reduced-density amorphous InGaZnO4 (ρ = 5.53 g cm⁻³), O atom (bonded to 1 In, 1 Ga and 2 Zn; to 1 Ga and 2 Zn without the defect; 3.70 Å from the defect) at an O vacancy (charge +2; the missing O was bonded to 2 In and 2 Zn; nearest metals In at 2.0 Å, Zn at 2.5 Å, In at 2.6 Å, Zn at 3.1 Å and Zn at 3.3 Å) / r2SCAN meta-GGA (remark: such values missed their lab check; a learned potential made the glass; includes a lasting rearrangement of the glass; the sign means little, as η is near 1) / ¹⁷O quadrupole coupling constant (C_Q) -3.08 MHz / EFG asymmetry parameter η 1